We ran r2SCAN on sodium interstitial at the Cd-core 30-degree Shockley partial in CdTe (space group F-43m, cubic) (Burgers vector 1/6⟨112⟩, line along ⟨110⟩, glide plane (111), core structure: glide set, unreconstructed, one defect per 18.5 Å of line) (remark: not checked against measurements; includes the potential of a charged line, which depends on the cell) and found that its charge transition level ε(+1/-1) at the dislocation core, relative to the bulk VBM is 0.86 eV.
We ran PBEsol ΔSCF on r²SCAN+rVV10 geometries on an N atom (in C9H23HfN3; bonded to 2 C and Hf, and to Hf of the surface; one of 2 alike) of the adsorbed product of the step O-Hf(NEtMe)3* + O → O-Hf(NEtMe)2(NMeCHMe)* + OH (earlier: Hf(NEtMe)4 binds at O-H and loses NEtMe as HNEtMe) on hydroxylated (-111) surface of monoclinic HfO2 with 2.3 terminal and 2.3 bridging OH groups per nm² (adsorption density 0.76 nm⁻²) (remark: not checked against measurements; the product may have lower forms) and found that its N 1s binding energy shift vs. N bound to 2 C and Hf in gaseous TEMAH is 0.16 eV.
We ran r2SCAN on N_O-S_O in quartz (SiO2) (space group P3_221, trigonal) (lowest formation energy configuration for each q) (remark: not checked against measurements) and found that its relaxation volume ΔV_rel of the -1 charge state, Fermi energy at the valence band edge is 24.7 Å³, its trace of the relaxation volume tensor for q = -1, EF at the CBM is 9.8 Å³, its strain derivative of the defect formation energy, dE_f/dε, for biaxial tension in the (001) plane, q = -1, EF at the VBM is -116 meV/%, its rate of change of the formation energy with uniaxial-stress tensile strain along [100], q = -1, Fermi energy at the valence band edge, lowest value over orientations is -75 meV/% and its maximum strain derivative of the defect formation energy over orientations, uniaxial tension along [100], charge state -1, Fermi level at the VBM is -26 meV/%.
We ran harmonic transition-state theory on RPBE//rev-vdW-DF2 on the reaction Al(CH3CH(CH2)CH3)(dmap)* → Al(dmap)* + CH3CH(CH2)CH3* on Al/Cu-terminated η2-CuAl(001) (axes b < c < a) (dmap: 1-dimethylamino-2-propoxide) and found that its log10 of the forward rate coefficient in s⁻¹ at 200 °C is 4.8, its log10 of the forward rate coefficient in s⁻¹ at 300 °C is 6.2, its log10 of the forward rate coefficient in s⁻¹ at 400 °C is 7.3 and its log10(k_rev/s⁻¹) at 300 °C, per site at unit coverages is 4.1.
We ran r²SCAN+rVV10 on Bi/TiC(100) (single adatom, bare surface) (remark: this method missed its lab check on metal adatoms) and found that its E_ads (vs. isolated atom, negative = bound) is -2.273 eV.
When the reaction S-S + H2O → S-OH + H-S of one molecule with one S-S bond in amorphous GeS2 (at one 2.05 Å bond picked for a low product, with the attacked S bonded to 2 S, and the leaving S to 1 S and 1 Ge at an angle of 98° to the bond) is calculated with r²SCAN+rVV10 (remark: this method missed its lab check on reaction energies; a learned potential made the glass), the reaction free energy (25 °C, 1 bar of each gas) is 0.99 eV, the reaction free energy (400 °C, 1 bar of each gas) is 1.54 eV and the reaction free energy (900 °C, 1 bar of each gas) is 2.22 eV.
When the band of the wag of GeH2 bonded to C and Si (mixed with the rock of CH3 bonded to Ge; one mode per cell) at the reacting site after the step GeH3CH3(g) → GeH2CH3* + H* (at the two atoms of one dimer (bare Si and bare Si)) on clean 2×1-reconstructed Si(001) surface (cell covering 2.4 square nanometres) is calculated with rev-vdW-DF2 (remark: the product may have lower forms), the harmonic wavenumber is 623 1/cm.
We ran rev-vdW-DF2 on single-layer GaSe stacked on polar single-layer CuBiP2Se6 (commensurate √3×√3/1×1 stack, 30° relative rotation, matching strain applied to the polar layer, its dipole moment directed away from GaSe, which faces its copper-free side) (remark: not checked against measurements) and found that its step in the planar-averaged electrostatic potential, upper vacuum minus lower is -0.320 V.
When layered hexagonal (held flat) AlN with O on 6.25% of the anion sites and compensating vacancies on 2.08% of the cation sites (clamped to the wurtzite phase's (0001) plane at +1% biaxial strain, Al47N45O3 cell) is calculated with PBEsol (remark: not checked against measurements), the energy difference from the wurtzite film, E − E_film(wurtzite) is 294.4 meV per formula unit.
We ran r2SCAN on Cl on Te's site next to interstitial H in ZnTe (space group F-43m) (charge 0, C2v symmetry, atom: the defect's Cl, with 2 Zn and 1 H as neighbours) and found that its on-site IFC along the stiffest principal axis (rest of the lattice fixed) is 5.35 eV/Å², its second-largest eigenvalue of the single-atom Hessian (all other atoms frozen) is 3.77 eV/Å² and its minimum principal value of the onsite force-constant tensor Φii (all other atoms clamped) is 0.80 eV/Å².
When an isolated Ni adatom at a close-packed step edge of Nb(110) is calculated with transition-state theory on r²SCAN+rVV10 with PBEsol's prefactor (remark: this method missed its lab check on barriers; the slab's magnetism may be an artefact), the hop-over (roll-over) step-descent rate per path at 25 °C is 2.6e-06 s⁻¹, the hop-over (roll-over) step-descent rate per path at 100 °C is 0.010 s⁻¹, the hop-over (roll-over) step-descent rate per path at 250 °C is 130 s⁻¹ and the hop-over (roll-over) step-descent rate per path at 400 °C is 23000 s⁻¹.
When polar orthorhombic (Pca21) Hf0.5Zr0.5O2 with Gd on 12.5% of the cation sites and compensating vacancies on 3.12% of the O sites (clamped to the polar phase's (111) plane at -2% biaxial strain, in its own lowest orientation, one quasi-random Hf14Zr14Gd4O62 cell) is calculated with r²SCAN+rVV10 (remark: not checked against measurements), the shortest edge length of the pseudo-cubic unit cell is 5.074 angstrom, the pseudocubic lattice parameter bpc, with apc ≤ bpc ≤ cpc is 5.111 angstrom and the length of the longest pseudocubic cell edge is 5.222 angstrom.